DFT results

- fluorinated monoclinic HfO2(-111), with 18.3 F per nm², surface Hf atom (bonded to 3 O and 4 F, and to P of the adsorbate; 2.1 Å below the adsorbate-free surface's top heavy atom) beside intact adsorbed PH3, coverage 0.76 per nm²: HSE06 ΔSCF on r2SCAN+rVV10 geometries (remark: its lab check passed, but had no case like this; the surface is metastable, as it has a lower form; its calibration, in a metal, may not carry over; a bond of the surface opens; less sure for a transition metal in a compound) Hf 4f7/2 binding energy (referenced to the vacuum level of the adsorbate-free surface, calibrated to one measured line) 24.81 eV